DFT results

Task: estimate the HSE06 result for alpha-lead(II) fluoride.
Answer: energy of formation -2.38 eV/atom
Experiment gives it a formation enthalpy of -664 kJ/mol, or -2.294 eV/atom (orthorhombic).

Task: estimate the r²SCAN result for LiBeSi in P4/nmm, No. 129.
Answer: density 1.80 g/cm³, cohesive energy 3.36 eV/atom and states at Fermi level 0.244 per eV per atom

Task: estimate the r2SCAN+rVV10 result for PdTl2 in I4/mcm, No. 140.
Answer: net moment 0.00 μB/atom

Task: estimate the r2SCAN+rVV10 result for KCl3 (potassium trichloride) in Pa-3, No. 205.
Answer: volume 28.0 Å³/atom

Task: estimate the r2SCAN+rVV10 result for SrZrN2 in P63/mmc, No. 194.
Answer: volume 14.4 Å³/atom

Q: What does Boltzmann equation in r2SCAN give for PtSiSb in P21/c, No. 14 (temperature: 300)?
A: The mean lattice thermal conductivity at 300 K by the Boltzmann equation in r2SCAN is 20.48 W/(m K) and the share of the lattice thermal conductivity that is tunnelling between modes at 300 K by the Boltzmann equation in r2SCAN is 0.0 %.

Q: What does HSE06 give for Cs2TiO2F2 in Fmm2, No. 42?
A: The calculated band gap is 4.37 eV.

Q: What does r2SCAN+rVV10 give for Li4(I2)(TeO3)2 in P21/c, No. 14?
A: The density is 3.97 g/cm³, the energy above competing phases is 21 meV/atom and the cohesive energy is 3.77 eV/atom.

Q: What does HSE06 give for Sr2Mg2AuP3 in P63/mmc?
A: The calculated band gap is 0.43 eV.

Q: What does r²SCAN give for CaPb2GeS4 in R-3m, No. 166?
A: The density is 5.65 g/cm³ and the cohesive energy is 3.88 eV/atom.

Q: What does r²SCAN give for Th2Ge in I4/mcm?
A: The volume is 28.0 Å³/atom.

Task: estimate the r²SCAN result for LiPtSn in F-43m, No. 216.
Answer: share of sunlight that a flat surface absorbs 24 %, plasmonic quality −ε1/ε2 at 633 nm 2.14, reflectance at 633 nm 82 %, transmittance of daylight through a film 10 nm thick 45 %, contrast of the reflectance between polarisations at 633 nm 0 points and ratio of the second-greatest to the greatest of the three principal plasma energies 1

Q: What does r2SCAN+rVV10 give for CaHSeI in Ima2, No. 46?
A: The energy above competing phases is 36 meV/atom.

Q: What does PBEsol give for BaPd3Pt2 in P6/mmm, No. 191 (wavelength: 633, thickness: 10)?
A: The yellowness b* is 4, the chroma C* is 5, the share of sunlight that a flat surface absorbs is 36 %, the transmittance of daylight through a film 10 nm thick is 22 %, the width of the hyperbolic range of photon energy is 0.00 eV and the contrast of the reflectance between polarisations at 633 nm is 16 points.

Q: What does r2SCAN+rVV10 give for HfSe2 (hafnium diselenide) in R3m, No. 160 (spin polarization neglected)?
A: The calculated band gap is 0.32 eV.
Experimentally, HfSe2 (P-3m1) has a band gap of 1.13 eV (n-type).

Task: estimate the r²SCAN result for PbBr2 (lead(II) bromide) in P321, No. 150.
Answer: density 6.65 g/cm³ and cohesive energy 2.85 eV/atom
Experiment gives PbBr2 (Pnma) a density of 6.66 g/cm³ (given as specific gravity) and a cohesive energy of 2.4 eV per atom.